First-principles data

Cd4SeTe3 (P3m1), +1% biaxial strain in the (0001) plane; PBE0@PBE; calculated E_g (direct) 1.682 eV
ordered Sr0.5Ca0.5Zr0.5Ti0.5O3 (I-4), uniaxial strain ε = +2% along [100]; HSE06; calculated E_g (direct) 4.466 eV